Calculated properties

We ran ωB97M-V/SMD//B3LYP-D4 on the attack of HF₂⁻, accompanied by NH₄⁺, that cleaves the Al–N bond of Al(OH)₂(H₂O)-NHAl(OH)₂(H₂O) (a molecular model of AlN) in water (extra explicit H2O: 3, etchant: 1 mol/L, preassociated, pathway: metal binds incoming ligand first) (remark: this method missed its lab check; includes the metal's uptake of water; the metal may hold too few waters; forms with a further bridge, which can be much lower, were left out) and found that its electronic complexation energy (reactant complex minus separated reactants) is -90.3 kJ/mol, its E_elec rel. to isolated reactants (TS1, Al-F formation/H transfer) is -63.9 kJ/mol, its relative electronic energy of IM1 with the bond uncleaved and a new non-water group on the metal center (separated reactants as zero) is -130.4 kJ/mol, its electronic energy of the second transition state (formation of the Al–F bond) with respect to the isolated reactants is -101.3 kJ/mol, its relative electronic energy of intermediate 2 with the bond uncleaved and a new ligand other than water at the metal center (separated reactants = 0) is -161.5 kJ/mol and its ΔEel of the Al–N bond-breaking transition state TS3 vs. separated reactants is -109.0 kJ/mol.
We ran r2SCAN+rVV10 on AlMeCl2 adsorbed on a free monolayer of MoS2 (molecular adsorption, coverage 0.72 nm⁻²) and found that its adsorbate charge state from Bader charge analysis (net charge, electron gain negative) is 0.03 e and its vacuum level shift upon adsorption is 0.49 eV.
We ran r2SCAN with HSE06 band edges on Si_B in c-BAs (best-case growth conditions for incorporation, μ_Si = -0.33 eV and μ_B = -0.24 eV with the elemental standard states as zero) (remark: not checked against measurements) and found that its formation energy at the VBM for charge state +1 is 0.87 eV and its E_form (EF at midgap) is 1.78 eV.
We ran ωB97M-V//PBE0-D3(BJ) on the gas-phase reaction InCl2(O2CH) → InCl2 + O2CH (remark: not checked against measurements) and found that its bond dissociation enthalpy, ΔH_298 is 401.4 kJ/mol, its ΔG (298 K, 1 bar) is 346 kJ/mol, its ΔG (500 K, 1 bar) is 307 kJ/mol and its ΔG (700 K, 1 bar) is 268 kJ/mol.
When epitaxial Ir strained to the in-plane lattice of Os(0001) (1 ML) is calculated with r2SCAN+rVV10, the workfunction is 5.56 eV, the shortest interfacial bond length to substrate Os is 2.66 Å, the average Bader charge of the first-layer atoms is -0.17 e, the layer-resolved Hirshfeld spin moment per atom of the top layer, absolute value is 0.00 Bohr magnetons and the Ed − EF of the surface layer is -2.41 eV.
When a surface O atom (bonded to 3 In; 1.4 Å below the surface's top heavy atom; one of 3 alike) of fluorinated bixbyite In2O3(111), with 10.1 F per nm² is calculated with PBEsol ΔSCF on r2SCAN+rVV10 geometries (remark: its lab check passed, but had no case like this; one of several forms of this termination), the O 1s core ionization energy (vacuum-level reference, calibrated using one measured peak) is 536.27 eV and the O 1s chemical shift referenced to the substrate's own O 1s line is 0.03 eV.
When an ordered monolayer of the carboxylic acid C9H18O2 (R-COOH → RCOO* + ½ H2, R = octyl) on bare Mo(110) (3.58 molecules per nm², 1 per cell) is calculated with BEEF-vdW on rev-vdW-DF2 geometries (remark: not checked against measurements), the WF of the uncoated surface is 4.79 eV.
We ran r2SCAN-D4//ωB97X-D3(BJ) on the gas-phase dissociative ionization e⁻ + SnCpCl3 → SnCl3⁺ + Cp + 2 e⁻ (remark: not checked against measurements) and found that its thermodynamic threshold (T = 0 K) is 10.76 eV.
We ran PBEsol + Kubo-Greenwood on randomly placed Ir vacancies in IrSi in Pnma, no. 62 (6.0 defects per 100 lattice sites, i.e. 12% of the Ir sublattice, static lattice, directionally averaged) (remark: not checked against measurements; over 15% unsure, as the sampled cells differ; the true value may be far higher, owing to localization; part may come from the host's own distortion) and found that its residual electrical resistivity is 283 μΩ·cm and its residual resistivity per unit defect concentration is 47 μΩ cm per % of sites.
We ran scalar-relativistic PBE0 on the Ni–Pb pair (neutral atoms, isolated) (state: lowest found, energy reference: free atoms) (remark: not checked against measurements; lacks spin-orbit coupling, which matters here) and found that its two-body interaction energy at 1 Å separation is 192.0 eV, its two-body interaction energy at 1.1 Å separation is 121.6 eV, its two-body interaction energy at 1.2 Å separation is 76.81 eV, its two-body interaction energy at 1.3 Å separation is 48.60 eV, its two-body interaction energy at 1.4 Å separation is 30.89 eV and its two-body interaction energy at 1.5 Å separation is 19.21 eV.
We ran r2SCAN+rVV10 on F2 adsorbed on bare Rh(111) (coverage 1.01 per nm², reacted: split into 2 × F (on Rh), 1 F-F bond opened) and found that its shortest bond from adsorbate F to surface Rh is 2.19 Å.
When the reaction O-WF5* + GeH4 → O-WHF4* + GeH3F (ligand swap with a co-reactant; following O-H* + WF6 → O-WF5* + HF; the grafted W is bonded to one O of the surface) on α-cristobalite SiO₂(101) terminated by 4.9 non-geminal single silanol groups per nm² (1.63 nm² surface cell) is calculated with ωB97M-V//r2SCAN+rVV10 (remark: not checked against measurements), the activation barrier relative to the adsorbed state is 1.35 eV, the apparent activation energy (TS relative to the separated reactants) is 1.06 eV, the reverse activation barrier measured from the adsorbed final state is 0.71 eV and the max(Ej − Ei) over all states i and later states j of the reaction path, including the desorbed state is 1.45 eV.